Computed values

rev-vdW-DF2 gives the band of the Si-Si stretch of SiH2 bonded to two Si (mixed with the motion of the slab's own bonds; Si-Si stretch of SiH2 bonded to Si; one mode per cell) at the reacting site after the step Si2H6(g) → Si2H5* + H* (at the two atoms of one dimer (bare Si and bare Si)) on clean Si0.75Ge0.25(001)-2×1 (2.4 nm² cell) (remark: the product may have lower forms) a vibrational frequency in the harmonic approximation of 444 cm⁻¹.

r2SCAN+rVV10 predicts that a free-standing (100) slab of antipolar orthorhombic (Pbca) Hf0.5Zr0.5O2 with 6 cation layers (indexing cell: 10.0 × 5.2 × 5.1 Å, cation order: alternating Hf/Zr planes, H2O coverage: 1 per 27 Å² cell on each face) (remark: not checked against measurements) has a mean cation–O bond length for 2-coordinate O at the surface of 1.98 Å, a mean Bader charge q_B of μ_2-O at the surface of -1.23 e, a mean cation–O bond length for 4-coordinate O at the surface of 2.20 Å, a mean Bader charge q_B of μ_4-O at the surface of -1.36 e, a mean surface M–(μ_1-OH) distance of 2.04 Å and an average Bader charge of surface OH bonded to 1 cation of -0.67 e.

HSE06 gives O-site vacancy in amorphous quaternary In–Ga–Zn–O, In:Ga:Zn = 1:4:1 (remark: a learned potential made the glass; not checked against measurements) a standard deviation over sites of the lowest single-hop vacancy migration barrier, charge +2 of 0.31 eV.

RPBE//rev-vdW-DF2 gives atomic C adlayer on Si-terminated Mo3Si(110) (supercell area of 1.35 nm²) (remark: not checked against measurements) a mean energy of formation per adsorbate from CH4(g) and H2(g) at 0.7 per nm² of 2.74 eV.

DD-RSH-CAM predicts that Pd_i in B-Ta2O5 (remark: a lower state may be missing; a charge may not be stable; this method missed its lab check on levels) has a zero-phonon transition energy for electron capture by the q = +3 defect of 3.29 eV, a lattice relaxation energy for electron capture by the +3 charge state of 1.48 eV, a ⟨ħω⟩ (e⁻ capture, initial q = +3) of 77 meV, a Huang–Rhys factor (lower bound) for electron capture in the +3 charge state of 19.4, a classical CC-diagram barrier to nonradiative electron trapping by a defect of charge +3 of 0.55 eV and a peak emission energy E_em for electron capture at charge +3 (if radiative) of 1.81 eV.

CCSD(T)//ωB97X-D3(BJ) gives the gas-phase dissociation Mo(CO)(PH3) → Mo(PH3) + CO (remark: not checked against measurements; some of this molecule's thresholds have a large triples correction; a ground state's spin is unsure; a species has a lower, rearranged form; the neutral has a lower form) a D_0 of 1.33 eV.

r²SCAN predicts that an O atom (neighbours In at 2.10 Å (which has 6 O), In at 2.14 Å (6 O), In at 2.18 Å (6 O); 3.24 Å from the defect) at interstitial H (charge -1; as H on metal; nearest metals In at 1.8 Å, Zn at 1.8 Å, In at 2.8 Å, Zn at 2.8 Å and Zn at 3.0 Å) in amorphous In-Ga-Zn-O (In:Ga:Zn = 3:1:2) (remark: such values missed their lab check; a learned potential made the glass; usually not the lowest form at this charge; includes a lasting rearrangement of the glass) has a ¹⁷O C_Q of 3.11 MHz and an electric-field-gradient (EFG) asymmetry η of 0.82.

r2SCAN+rVV10 predicts that wurtzite AlN with Zn on 4.17% of the cation sites and Sn on 4.17% of the cation sites (stress-free, one quasi-random Al44Zn2Sn2N48 cell) has a volume per cation site of 21.20 Å3, a c/a axial ratio of 1.605 and an average internal structural parameter u of 0.3812.

LDA gives a (111) superlattice of perovskite SrTiO3 and CaTiO3 (1 and 3 cation planes in turn, stress-free, space group P21, pseudocubic axes a ≤ b ≤ c) (remark: not checked against measurements; functionals disagree on how polar it is; omits the quantum motion that keeps real SrTiO3 non-polar) an average Ti polar off-centering along a of 0.000 Å, an average b-axis polar displacement of titanium atoms of 0.013 Å and an average polar displacement of Ti along c of 0.013 Å.

transition-state theory with Eckart tunneling on ωB97M-V//ωB97X-D3(BJ) predicts that the gas-phase protolysis GaF3 + HCOOH → Ga(HCOO)F2 + HF (remark: this method missed its lab check on rates; in ωB97M-V at 300 °C it's limited by collisions, so only an upper bound; overstated, as the saddle lies below the reactants) has a log₁₀ reaction probability per collision (100 °C, high-pressure limit) of 0.0, a log₁₀ reaction probability per collision (200 °C, high-pressure limit) of 0.0, a log₁₀ reaction probability per collision (300 °C, high-pressure limit) of -0.1 and a log₁₀ reaction probability per collision (400 °C, high-pressure limit) of -0.3.

dielectric-dependent r2SCAN hybrid on r2SCAN geometries predicts that tin replacing germanium at the Shockley partial of 90° character in Ge [Fd-3m] (Burgers vector 1/6⟨112⟩, line along ⟨110⟩, glide plane (111), core structure: glide set, with the double-period reconstruction, one defect per 16.1 Å of line) (remark: the same calculation in r2SCAN missed its lab check in Si; an electronic state is unsure) has a defect–dislocation interaction energy at defect charge q = 0, with attraction counted as positive of 0.37 eV.

r²SCAN gives cleavage along a (111) plane doped with Be at Al sites in Al [Fm-3m] (Be areal density 3.63 nm⁻², i.e. 1 per 4 in-plane primitive cells, uncharged cell, interlayer spacing 2.30 Å at the cut) (remark: not checked against measurements) a Griffith work of fracture after relaxation (both fracture surfaces together) of 1.991 J m⁻².

PBE0-D3(BJ) on r2SCAN+rVV10 geometries gives one Ne atom in amorphous Al2O3 (at one cell's bottleneck, in a ring of 5 Al and 5 O atoms, centred 1.82 Å from the nearest atom of the undisturbed glass, closest contact Ne to Al 2.01 Å) (remark: not checked against measurements; a learned potential made the glass) a permeation barrier (highest point on the lowest-barrier path through the glass, relative to the free gas) of 2.70 eV and a diffusion activation energy E_D (maximum along the most favourable pathway through the glass, measured from the most stable site) of 2.48 eV.

CCSD(T)//ωB97X-D3(BJ) gives gaseous ScF2 (name: scandium difluoride) an adiabatic IE of 7.03 eV.

r²SCAN predicts that N on O's site in a stack of amorphous HfO2 between TiN(001) electrodes with 5.2 more O per nm² (9.5 Å from the electrode's outer plane at interface 1, in the amorphous HfO2, at a site bonded to 4 Hf, 8.6×10¹³ per cm²) (remark: one site in one model) has a formal charge state of the defect at the electrode's E_F of -1 e, a number of electrons transferred from the defect to the electrode (Bader) of -0.31, a Bader charge of the N atom of -1.74 e and a N–Hf bond length, the shortest bond of the N atom of 2.05 Å.

one-shot HSE06 on r2SCAN+rVV10 orbitals and geometries gives an unsupported (101) nanosheet comprising 6 cationic layers of t-HfO2 (P42/nmc) (orientation given for a 3.6 × 3.6 × 5.2 Å bulk cell, uncapped, indium doping in the outermost cation plane, 2 In in place of Hf with 1 oxygen vacancy per 45 Å² cell) (remark: the same calculation in r2SCAN+rVV10 missed its lab check; includes the doped film's leaving its phase; the doped film is only metastable with the dopants in the middle) a segregation energy from the film's middle (negative if favorable) of -1.577 eV per In.

r2SCAN+rVV10 gives layered hexagonal (held flat) GaN with Lu on 8.33% of the cation sites (clamped to the wurtzite phase's (0001) plane at 0% biaxial strain, one quasi-random Ga44Lu4N48 cell) (remark: not checked against measurements) a relative energy (wurtzite film = 0) of 514.9 meV per formula unit.

PBEsol predicts that Cr_Cu in Cu [Fm-3m] (remark: this method missed its lab check) has a diagonal component of the isotropic elastic dipole tensor, P_11 = P_22 = P_33 (positive for lattice expansion) of 2.9 eV.

PBE0-D3(BJ)//ωB97X-D3(BJ) predicts that the product complex of the gas-phase ligand exchange AlH(CH3)2 + SiH2Cl2 → AlH(CH3)Cl + SiH2ClCH3 (singlet) (remark: not checked against measurements) has a relative enthalpy at 298 K (vs. separated reactants) of -125.5 kJ mol⁻¹.

HSE06 gives O vacancy with added N near the amorphous Al2O3/amorphous InGaZnO4 interface (a-InGaZnO4 side of interface 2, d = 2.5 Å) (remark: one site in one model; one charge is only metastable; the glass itself may hold the carrier; includes a wider rearrangement of the stack; this method missed its lab check) a defect level (+1/0) above E_V of a-InGaZnO4 of 2.71 eV.

r²SCAN predicts that Ru [P6_3/mmc] (stretched along [0001], otherwise unconstrained) (remark: past the first instability in r2SCAN) has a transverse strain ε_[2-1-10] under an applied tensile strain of 22.5% of -3.7 %.

RPBE at r2SCAN's lattice predicts that the v_C–H_i complex in 4H-SiC [P6_3mc] (4H polytype, charge state 0, point group Cs) has a length of the shortest H–Si bond at the defect center in a supercell of 96 lattice sites with single-k-point sampling of 1.610 Å.

a collision-limit estimate on ωB97M-V//PBE0-D3(BJ) predicts that the gas-phase reaction Hf(NMe2)3(OiPr) → Hf(NMe2)3 + OiPr (remark: not checked against measurements) has an upper-bound log10 k(p→∞) at 200 °C, with k in s⁻¹ of -37.9, an upper-bound log10 k(p→∞) at 300 °C, with k in s⁻¹ of -27.9 and an upper-bound log10 k(p→∞) at 400 °C, with k in s⁻¹ of -20.8.

RPBE//r2SCAN+rVV10 predicts that the etch step (*Si)2SiF2 + F(g) → (*Si)SiF3 + *Si• (F• breaking the Si-Si back bond; once the site has reacted with 1 HF) on silicon (100)-(2×1) with a single hydrogen on each dimer atom (1.18 nm² supercell) (remark: not checked against measurements; the path was followed in a higher electronic state) has an energy of the product relative to the separated reactants of -3.67 eV.